First-principles data

Calculations on InGa₅N₃PAs₂ in Cm with r2SCAN yield a density of states within about 0.4 eV of the Fermi level of 0.115 states/eV per atom and an energy of mixing from In6N3PAs2 and Ga6N3PAs2 in the P31m structure of 73.16 meV/atom. Calculations on N_C (next to 5 Ti and 1 V) in Ti₂VC₃ in I4/mmm (6.67% N doping) with PBEsol yield a density of states within about 0.4 eV of the Fermi level of 0.375 states/eV per atom. Calculations on Fe_Ru in CaRu₂BGe₂ in P4/mmm (1 out of 8) with r2SCAN yield a density of states within about 0.4 eV of the Fermi level of 0.363 states/eV per atom. With PBEsol, we obtain for neutral V_Cr in CrFe₂Ni₉ in P4/mmm (cell size N_atoms = 48) a density of states within about 0.4 eV of the Fermi level of 0.997 states/eV per atom, a spin polarisation near the Fermi level of -18.09 %, a net spin moment of the cell of 45.02 μB and a largest spin moment on one atom of 2.934 μB. Calculations on BaSbAs₂ in C2/m with HSEsol yield a density of states within about 0.4 eV of the Fermi level of 0.057 states/eV per atom. Calculations on a neutral V vacancy (site 1 of 2) in V4Mo3 in R-3m (28-atom cell) with HSE06 yield a density of states within about 0.4 eV of the Fermi level of 0.727 states/eV per atom. With LDA, we obtain for Pb substituting for In (site 2 of 2) in Mg12RhIn3 in P4/mmm (1 in 6) a density of states within about 0.4 eV of the Fermi level of 0.431 states/eV per atom. With LAK, we obtain for Al substituting for Sn (next to 3 Pd and 3 Rh) in La2Rh3PdSn2 in P3m1 (1 in 8) a density of states within about 0.4 eV of the Fermi level of 0.546 states/eV per atom. Calculations on Chevrel-phase Mo₆SnSe₈ with HSE06 (remark: doubtful: the cells may differ in a second way, such as a distortion that only some of them made, so their differences needn't come from the stated change) yield a density of states within about 0.4 eV of the Fermi level of 0.337 states/eV per atom. Calculations on neutral V_B (next to 2 B and 8 Fe) in MnFe₆CoB₄ in Cmm2 (cell size N_atoms = 36) with HISS yield a density of states within about 0.4 eV of the Fermi level of 0.236 states/eV per atom, a spin polarisation near the Fermi level of -15.91 %, a net spin moment of the cell of 64.34 μB and a largest spin moment on one atom of 3.496 μB. With HSE06, we obtain for BaCaMgZn in F4̄3m a density of states within about 0.4 eV of the Fermi level of 0.741 states/eV per atom. Calculations on Hf3Rh2In3 in P31m with PBEsol yield a density of states within about 0.4 eV of the Fermi level of 0.461 states/eV per atom. Calculations on Ru substituting for Co in Co2FeSi in Fm-3m (1 in 16) with HSEsol yield a density of states within about 0.4 eV of the Fermi level of 0.105 states/eV per atom, a spin polarisation near the Fermi level of 99.75 % and a largest spin moment on one atom of 3.308 μB. Calculations on AgSn₄Sb₅ in I4/mmm with PBEsol yield a density of states within about 0.4 eV of the Fermi level of 0.498 states/eV per atom. With HSE06, we obtain for neutral Pd_Fe in WFePd₆ in P4/mmm (cell size N_atoms = 32) a density of states within about 0.4 eV of the Fermi level of 0.271 states/eV per atom, a spin polarisation near the Fermi level of 10.78 %, a net spin moment of the cell of 14.23 μB and a largest spin moment on one atom of 3.863 μB. Calculations on neutral V_Ge in IrNi₂Ge in P4/mmm (cell size N_atoms = 32) with BEEF-vdW (remark: doubtful: the cells may be in different spin or electronic states, so their differences needn't come from the stated change) yield a density of states within about 0.4 eV of the Fermi level of 1.007 states/eV per atom and a net spin moment of the cell of 4.228 μB. Calculations on AgPd₅Al₉ in R3 with TM yield a density of states within about 0.4 eV of the Fermi level of 0.228 states/eV per atom. With MS1, we obtain for Sc₃As₂Te in C2/m a density of states within about 0.4 eV of the Fermi level of 0.343 states/eV per atom. Calculations on Cu₇Al in Fm3̄m with HISS yield a density of states within about 0.4 eV of the Fermi level of 0.200 states/eV per atom. With HISS, we obtain for neutral Mo_W (next to 6 Ag, 2 Ir and 4 W) in WMoIrAg in Pmm2 (cell size N_atoms = 32) a density of states within about 0.4 eV of the Fermi level of 0.553 states/eV per atom. With r2SCAN, we obtain for neutral V_Al in Zr₃Ir₂RhAl₃ in P31m (cell size N_atoms = 27) a density of states within about 0.4 eV of the Fermi level of 0.554 states/eV per atom. With HSE06, we obtain for ScAu5 in P-62m a density of states within about 0.4 eV of the Fermi level of 0.420 states/eV per atom. With r2SCAN, we obtain for Nb₂TiVS₂O₆ in Amm2 (remark: doubtful) a density of states within about 0.4 eV of the Fermi level of 0.173 states/eV per atom and a spin polarisation near the Fermi level of 40.21 %. Calculations on Ta₅Mo₃ in C2/m with r2SCAN yield a density of states within about 0.4 eV of the Fermi level of 0.775 states/eV per atom. With BEEF-vdW, we obtain for neutral La_Al (site 2 of 5) in La₂AgAl₇ in P4̄m2 (cell size N_atoms = 40) a density of states within about 0.4 eV of the Fermi level of 0.454 states/eV per atom. Calculations on BaCaRh₆Ge₄ in P6/mmm with r2SCAN (remark: doubtful) yield a density of states within about 0.4 eV of the Fermi level of 0.387 states/eV per atom. Calculations on a neutral Sr vacancy in SrRu2GeAs in I4mm (25-atom cell) with r2SCAN yield a density of states within about 0.4 eV of the Fermi level of 0.515 states/eV per atom. Calculations on Si_Cu in B2 PdCu in Pm3̄m (1 out of 16) with r²SCAN+rVV10 yield a density of states within about 0.4 eV of the Fermi level of 0.519 states/eV per atom. Calculations on Sr₄Bi₂Sb in I4̄2d with rev-vdW-DF2 yield a density of states within about 0.4 eV of the Fermi level of 0.722 states/eV per atom. Calculations on neutral V_Ta (next to 7 Ru and 5 Si) in TaRuSi in P2₁/m (cell size N_atoms = 36) with r²SCAN+D3(BJ) yield a density of states within about 0.4 eV of the Fermi level of 0.594 states/eV per atom. Calculations on Ba₄Ag₂O in P2₁/m with HSE06 yield a density of states within about 0.4 eV of the Fermi level of 0.580 states/eV per atom. With TASK, we obtain for neutral Cᵢ in TiHf₄NbC₆ in P3m1 (cell size N_atoms = 48) a density of states within about 0.4 eV of the Fermi level of 0.179 states/eV per atom.